Computed values

DD-r2SCAN run on zincblende SiC, Si-site Co (Co_Si), M_tot = 4 μ_B at q = -1, M_tot = 3 μ_B at q = -2 (remark: the spin is unsure; such values missed their lab check) finished: spectral width of the emission at T = 0 K (h⁺ capture, initial q = -2) = 0.36 eV